DFT results

1. intermetallic Pt₂Cu in C2/m: mBEEF density of states within about 0.4 eV of the Fermi energy 0.814 states/eV per atom
2. TiZn in P4/mmm: vdW-DF3-opt1 density of states within about 0.4 eV of the Fermi energy 1.026 states/eV per atom
3. scandium hafnium nitride ScHf₃N₂ in P3̄m1, neutral native N interstitial, calculated in a cell of 36 atoms: PBEsol density of states within about 0.4 eV of the Fermi energy 0.601 states/eV per atom
4. ScHCl in R3̄m, neutral H monovacancy, calculated in a cell of 24 atoms: rVV10 density of states within about 0.4 eV of the Fermi energy 0.150 states/eV per atom
5. Nb₂Mo₆CN₇ in P3m1, substitutional P impurity at the N site (site 6 of 7), P doping level: 14.3%: WC density of states within about 0.4 eV of the Fermi energy 0.374 states/eV per atom
6. Ag₂PO₄ in Fddd, substitutional As impurity at the P site, 1/6 substitution: HSE06 density of states within about 0.4 eV of the Fermi energy 0.280 states/eV per atom
7. intermetallic MgLa₂Pt₃Sn₄ in P4̄m2: HSE06 density of states within about 0.4 eV of the Fermi energy 0.316 states/eV per atom
8. hafnium tantalum molybdenum carbide Hf₂Ta₃Mo₃C₈ in P1, neutral Mo monovacancy (site 2 of 3), calculated in a cell of 32 atoms: PBEsol density of states within about 0.4 eV of the Fermi energy 0.304 states/eV per atom
9. Ga₂AlN₂As in P3m1, substitutional Si impurity at the Al site (3-fold site), 1/6 substitution: r2SCAN density of states within about 0.4 eV of the Fermi energy 0.151 states/eV per atom
10. intermetallic TiAu₄Zn₃ in Cmmm: PBEsol density of states within about 0.4 eV of the Fermi energy 0.500 states/eV per atom
11. intermetallic ScTiAl₆ in P4/mmm, substitutional Ga impurity at the Al site (next to 8 Al, 2 Sc and 2 Ti), 1/24 substitution: HSE06 density of states within about 0.4 eV of the Fermi energy 0.325 states/eV per atom
12. Nb5CuO6 in Cm, close pair: HSE06 density of states within about 0.4 eV of the Fermi energy 0.213 states/eV per atom
13. TiMo₂Si₂C₅ in R3m, neutral Ti monovacancy, calculated in a cell of 40 atoms: r²SCAN+SOC density of states within about 0.4 eV of the Fermi energy 0.345 states/eV per atom
14. vanadium iridium germanide V₆IrGe in Pm3̄, neutral vanadium antisite on the Ge site, calculated in a cell of 32 atoms: rev-vdW-DF2 density of states within about 0.4 eV of the Fermi energy 0.981 states/eV per atom
15. zirconium niobium titanium germanide Zr₃NbTi₂Ge₄ in Amm2: TPSS density of states within about 0.4 eV of the Fermi energy 0.760 states/eV per atom
16. barium cobalt boride BaCo₂B₂ in I4/mmm: r2SCAN density of states within about 0.4 eV of the Fermi energy 0.379 states/eV per atom
17. 1T-VSe₂, substitutional Sn impurity at the vanadium site, 1/9 substitution: BEEF-vdW (remark: not the ground state; doubtful) density of states within about 0.4 eV of the Fermi energy 0.695 states/eV per atom
18. intermetallic SrMg₅Y₄ in P4/mmm, substitutional Hf impurity at the Y site (next to 8 Mg and 6 Y), 1/16 substitution: MVS density of states within about 0.4 eV of the Fermi energy 0.799 states/eV per atom
19. BaSrPdAl in R3m, Zn substituting for Al, 1 in 7: HSE06 density of states within about 0.4 eV of the Fermi energy 0.732 states/eV per atom
20. Au5Sn in R32, Ca substituting for Au (next to 10 Au and 2 Sn), 1 in 20: r2SCAN density of states within about 0.4 eV of the Fermi energy 0.281 states/eV per atom
21. CaLaRh2 in P4/mmm, neutral La vacancy, 32-atom cell: HSE06 density of states within about 0.4 eV of the Fermi energy 0.363 states/eV per atom
22. Pt₅S₅Se₄Te in P3m1, neutral Pt antisite on the Se site (site 3 of 4), calculated in a cell of 45 atoms: rVV10 density of states within about 0.4 eV of the Fermi energy 0.262 states/eV per atom
23. intermetallic Zr₂Ta₃Ir in P6₃/mmc, neutral Ta monovacancy, calculated in a cell of 36 atoms: r²SCAN+SOC density of states within about 0.4 eV of the Fermi energy 0.758 states/eV per atom
24. intermetallic Co₂Ag₃Cu₃ in C2/m: r2SCAN density of states within about 0.4 eV of the Fermi energy 0.452 states/eV per atom, spin polarisation in the vicinity of the Fermi level -42.18 %, largest local spin magnetic moment μ_spin 2.028 Bohr magnetons